First-principles data

According to PET-OMat-S (machine-learned potential), CuZnSn2Sb4 (I-4) (at 4.5 GPa) has an average volume per atom of 28.9 Å^3/atom.
According to rVV10, copper molybdenum bromide (Cu$_{2}$MoBr$_{6}$) (R$\bar{3}$, #148) ((0001) plane strained biaxially by +2.4%, remaining dimensions unchanged) has a lowest optical phonon frequency at Γ (imaginary shown as negative) of 42.97 cm-1.